compound; space group; system; theory; remark; result
bare Ge(100), with buckled dimers (p(2×2)); -; "surface Ge atom (bonded to 3 Ge, and to Cl of the adsorbate; 0.7 Å below the adsorbate-free surface's top heavy atom) beside intact adsorbed MoO2Cl2, coverage 0.78 per nm²"; PBEsol ΔSCF on r²SCAN+rVV10 geometries; "its lab check passed, but had no case like this; a 3p hole stands in for the 3d one"; "Ge 3d5/2 XPS binding energy referred to the vacuum level of the surface before adsorption and calibrated to a single measured peak 34.13 eV; XPS chemical shift of Ge 3d5/2 from the substrate component 0.31 eV"
gas-phase dissociation BH2(OEt) → BH(OEt) + H; -; -; B2GP-PLYP-D3(BJ)//ωB97X-D3(BJ); not checked against measurements; bond dissociation energy (BDE) at 0 K 4.35 eV
a shorted capacitor of polar (Pca21) Hf0.5Zr0.5O2 (001) between W(110) electrodes; -; 8 cation planes thick, ordered alloy, bcc W strained to fit the film, abrupt single-domain model, polarization counted from cubic fluorite, with Ta in place of all the outermost cations and 1/2 O added for each outermost cation at its top interface; PBEsol with a finer k-mesh on r²SCAN+rVV10 geometries; not checked against measurements; energy difference between polarization states (up minus down) -0.35 J/m^2
electron-impact ion-pair formation from gas-phase MoClBr₄ giving MoClBr₃⁺ and Br⁻; -; -; PBE0-D3(BJ)//ωB97X-D3(BJ); not checked against measurements; 0 K thermochemical threshold energy 6.49 eV
the reaction CH3O* → HCHO* + H* on Ni/Si-terminated NiSi(111); -; -; RPBE//rev-vdW-DF2; not checked against measurements; ΔE_rxn (species adsorbed separately) -0.01 eV
bare W(110); -; "reaction [C2H5O]* + Hf(OtBu)4 → OtBu* + [C2H5O]Hf(OtBu)3 (Hf(OtBu)4 = tetrakis(tert-butoxo)hafnium) at a full inhibitor layer of ethanol (bound by EtOH → C2H5O* + ½ H2; 6.7 per nm²), less one molecule per cell,, 1.48 nm² cell, gas at 10 Pa"; transition-state theory on rev-vdW-DF2//r²SCAN+rVV10; "not checked against measurements; from a constrained structure, not a true saddle; the final products' energy is unknown; the reference layer relaxed to a lower form; with estimated vibrations"; "log10 of the site-normalised net rate (s⁻¹) at 150 °C, parallel reactions not considered -57.8; log10 of the site-normalised net rate (s⁻¹) at 250 °C, parallel reactions not considered -48.2; log10 of the site-normalised net rate (s⁻¹) at 350 °C, parallel reactions not considered -41.6"
acid dissociation [Zr(C₂O₄)(OH)₂(H₂O)₃] ⇌ [Zr(C₂O₄)(OH)₃(H₂O)]⁻ + H₂O + H⁺ in aqueous solution; -; ligand, in any protonation state: oxalate; ωB97M-V/C-PCM//B3LYP-D4 with no outer waters and a literature proton hydration energy; the same calculation in ωB97M-V/SMD missed its lab check; pKa value at 25 °C 0.2
wurtzite zinc oxide; -; Ru on the Zn site, in its lowest form at each charge; hybrid DFT (HSE06); not checked against measurements; "ΔE_form at ε_vol = -1.5% (hydrostatic), q = +1, EF at VBM 109 meV; ΔE_form at ε_vol = +1.5% (hydrostatic), q = +1, EF at VBM -106 meV; change in defect formation energy at -2% biaxial strain in the (001) plane for charge state +1, with the Fermi level at the VBM 172 meV; change in defect formation energy at +2% biaxial strain in the (001) plane for charge state +1, with the Fermi level at the VBM -195 meV; strain-induced shift in formation energy for the lowest-energy defect orientation, uniaxial stress along [100], -1% strain, q = +1, EF = E_VBM 41 meV; strain-induced shift in formation energy for the lowest-energy defect orientation, uniaxial stress along [100], +1% strain, q = +1, EF = E_VBM -12 meV"
gaseous AsClBr2; -; name: dibromochloroarsine; ωB97X-D3(BJ); -; "As–Cl distance 2.158 angstrom; r(As-Br) (center to ligand) 2.313 angstrom; θ(Br–As–Br) 99 deg; angle between the As–Br and As–Cl bonds 99 deg"
otherwise H-covered Si(001)-2×1 with rebonded SB steps; -; reaction Si2H6(g) → Si2H5* + H* (dissociative adsorption) at the two atoms of the upper terrace's last dimer (bare Si and bare Si), 4.73 nm² cell; HSE06-D3(BJ)//r²SCAN+rVV10; "r2SCAN+rVV10 missed its lab check on barriers; a bare dimer is flat rather than buckled in some state"; "Ea (relative to the adsorbed state) 0.14 eV; transition state energy with respect to the isolated reactants -0.41 eV; reverse barrier 2.13 eV; overall activation energy, largest rise from any state to a later one 0.14 eV"
H interstitial near the amorphous HfO₂/amorphous SiO₂ interface; -; 0.8 Å into the amorphous SiO2 from interface 1, bonded to 1 O at charge +1, bonded to 1 Hf at charge -1, Fermi level at the VBM of amorphous HfO2, against H2 molecules; HISS; "one site in one model; not checked against measurements"; E_f (q = +1) -3.65 eV
carbon (C); Fd3̄m; in shear on (110) along [001], other stresses relaxed; DFT (r2SCAN); -; "ΔV/V0 at shear strain γ = 19.2% 4.7 %; ΔV/V0 at shear strain γ = 20.1% 5.5 %"